First-principles data

According to PBEsol, the band of the antisymmetric N-H stretch of weakly hydrogen-bonded NH2 bonded to Si (4 modes per cell) at the reacting site after the step N-H* + MoF6 → N-MoF5* + HF on (0001) face of beta-Si$_3$N$_4$ carrying 6.0 NH$_2$ sites and 6.0 NH sites per nm² (cell area 1.5 nm²) (remark: not checked against measurements; the product may have lower forms) has a surface-normal component of the infrared intensity per cell of 31 km/mol.

According to r²SCAN, an In atom (with a share of the trapped electrons; neighbours O at 2.14, 2.19 and 2.20 Å; nearest metal Zn at 2.86 Å; 1.7 Å from the defect) at an O vacancy (charge 0; the missing O was bonded to 1 In and 3 Zn; nearest metals In at 1.7 Å, Zn at 1.8 Å, Zn at 1.9 Å, Zn at 2.3 Å and Zn at 3.4 Å) in amorphous In-Zn mixed oxide with a molar In-to-Zn ratio of 1:3 (remark: not checked against measurements; a learned potential made the glass; with the core hole its sign may differ) has an initial-state chemical shift of the In 1s binding energy from its mean in the defect-free film of 0.29 eV and an initial-state chemical shift of the In 1s XPS binding energy from the same atom's defect-free value of 0.32 eV.

According to r²SCAN, Sm-doped m-Hf$_{0.5}$Zr$_{0.5}$O$_2$ (P21/c), 6.25 cat% Sm, with 1.56% compensating O vacancies (zero external stress, random alloy modelled by one Hf$_{15}$Zr$_{15}$Sm$_2$O$_{63}$ SQS) has a mean strain-clamped static permittivity, electronic plus ionic of 18.8, a lowest principal static dielectric constant at constant strain of 16.0, a middle eigenvalue of the static dielectric tensor at fixed strain of 19.4 and a largest principal static dielectric constant at fixed strain of 21.1.

According to binary-encounter-Bethe (BEB) theory on Hartree-Fock orbitals with an ωB97M-V threshold, gaseous Hf(NMe2)(OH)3 (name: (dimethylamido)trihydroxohafnium) (remark: not checked against measurements; Hartree-Fock's electronic state may differ from DFT's) has a maximum total electron ionization cross section σ$_{max}$ of 17.0 Å² and an E(σ$_{max}$) for electron-impact ionization of 84 eV.

According to PBEsol, Si at the Σ3 (111)[1-10] symmetric tilt grain boundary in fcc Ir (one solute atom per 0.77 nm²) (remark: only its sign in r2SCAN was checked against measurements) has a Rice-Wang ΔW$_{sep}$ per solute, no solute migration to a better surface site after cleavage (< 0 embrittling) of -0.64 eV.

At the PBE0-D3(BJ)//ωB97X-D3(BJ) level, the reaction CF$_3$SH(g) + e⁻ → CF$_2$SH⁻(g) + F(g) (parent molecule: trifluoromethanethiol) (remark: not checked against measurements) shows a thermochemical onset at 0 K of 3.72 eV.

At the optB88-vdW//r2SCAN+rVV10 level, the reaction Hf(NMe2)4 → C8H23HfN4* + H* (by C-H scission; Hf(NMe2)4 = tetrakis(dimethylamido)hafnium) at a full inhibitor layer of trimethoxy(phenyl)silane (bound by SiPh(OMe)3 → SiC9H13O3* + ½ H2; 1.3 per nm²) on W (110), bare (1.48 nm² supercell) (remark: not checked against measurements) shows an energy of the transition state with respect to the separated reactants of -0.28 eV, an energy barrier with respect to the adsorbed state of 1.02 eV and a change in transition-state energy on inhibition, inhibited minus uninhibited, most favourable site on each surface of 2.64 eV.

According to LAK, θ-tantalum nitride (r2SCAN lattice parameters and atomic positions) (remark: its Fermi surface is small, so slight doping could change this greatly) has a v$_F$ (Fermi-surface average) of 4.66 ×10⁵ m/s.

At the LAK on r2SCAN geometries level, an O atom (bonded to 1 In, 1 Ga and 1 Zn; 3.00 Å from the defect) at an O vacancy holding one H (charge -1; as H on metal; the missing O was bonded to 1 In, 1 Ga and 2 Zn; nearest metals Zn at 1.9 Å, Zn at 1.9 Å, In at 2.5 Å, Ga at 2.9 Å and In at 3.4 Å) in amorphous In-Ga-Zn-O (In:Ga:Zn = 1:1:2) (remark: such values missed their lab check; a learned potential made the glass; it may ionize in a larger cell; metals trap two of the electrons, and in HSE06 such forms are almost never as stable as charge +1; includes a lasting rearrangement of the glass) shows a C_Q (e²qQ/h) of ¹⁷O of 3.50 MHz.

According to HSE06 on r2SCAN geometries, an In atom (bonded to 5 O; 3.74 Å from the defect) at an O vacancy holding one H (charge -1; as H on metal; the missing O was bonded to 2 In, 1 Ga and 1 Zn; nearest metals Zn at 1.8 Å, Ga at 1.9 Å, In at 2.0 Å, In at 2.6 Å and In at 3.8 Å) in amorphous InGaZnO4 of low density (5.24 g/cm³) (remark: such values missed their lab check, which had only other elements; a learned potential made the glass; it may ionize in a larger cell; metals trap two of the electrons, and in HSE06 such forms are almost never as stable as charge +1) has a ¹¹⁵In NMR quadrupolar coupling parameter C_Q of 219 MHz.

At the CCSD(T)//ωB97X-D3(BJ) level, the gas-phase dissociative ionization e⁻ + SbMe2(iPr) → SbMe(iPr) + CH3⁺ + 2 e⁻ (remark: not checked against measurements) shows a thermochemical onset at 0 K of 12.33 eV.

At the RPBE on r2SCAN geometries level, the $\mathrm{Co_{i}}$ defect in titanium diboride [P6/mmm, #191] (remark: not checked against measurements; may not be converged with the cell's size) shows a dissolution energy of Co, referenced to bulk Co of 6.89 eV.

According to scalar-relativistic r2SCAN, an isolated pair of neutral H and As atoms (lowest electronic state found, spin-unrestricted) has a net number of unpaired spins at a separation of 0.25 Å of 2, a net number of unpaired spins at a separation of 0.3 Å of 2, a net number of unpaired spins at a separation of 0.35 Å of 2, a net number of unpaired spins at a separation of 0.4 Å of 2, a net number of unpaired spins at a separation of 0.45 Å of 2 and a net number of unpaired spins at a separation of 0.5 Å of 2.

At the r²SCAN level, the $\mathrm{O_{i}}$ defect in monoclinic hafnium oxide [P2$_1$/c, #14] (lowest formation energy configuration for each q) (remark: not checked against measurements) shows a relaxation volume in charge state +1 with the Fermi level at the valence band maximum of 7.4 Å³ and a relaxation volume in charge state +1 with the Fermi level at the conduction band minimum of 8.3 Å³.

According to rev-vdW-DF2, the reaction NH3* + O* → NH2* + OH* on Ni/Si-terminated NiSi(010) (axes b < a < c) (remark: not checked against measurements) has a ΔE$_r$ (each adsorbed species calculated separately) of 0.18 eV.

At the scalar-relativistic PBE0 level, an isolated pair of neutral C and Os atoms (lowest electronic state found, head-on collision, by centre-of-mass energy) (remark: not checked against measurements) shows a distance of closest approach at 300 eV of 0.643 Å, a distance of closest approach at 1000 eV of 0.4424 Å and a distance of closest approach at 3000 eV of 0.2948 Å.